Q: What does PBEsol on r²SCAN+rVV10 geometries give for a shorted capacitor of polar (Pca21) Hf0.5Zr0.5O2 (001) between W(110) electrodes (8 cation planes thick, ordered alloy, bcc W strained to fit the film, abrupt single-domain model, polarization counted from cubic fluorite, with 1/2 O removed and 1/2 N added for each outermost cation at its top interface, polarized toward the top interface) (remark: not checked against measurements)?
A: The change in conduction band offset at the top electrode relative to the stoichiometric interface is -0.69 eV.